According to r2SCAN, the recoil ejection of SiF from the surface of initially bare α-quartz SiO2(0001), closed by siloxane bridges, then modified (added HF: 0.7 per nm²) (kick along the outward normal to the group SiF as a whole, which has 3 Si-O bonds to the surface and whose Si lies 1.52 Å below the highest atom, 1.44 nm² cell at 0 K) has a mean d_Si-O to the surface prior to the kick of 1.60 Å, a Si-F bond length within the group before the kick of 1.57 Å, a total QTAIM charge of the group prior to recoil of 2.42 e, an atoms-in-molecules (AIM) charge on the kicked Si before the impulse of 3.25 e and a mean Bader charge on the bonded O neighbors before the kick of -1.61 e.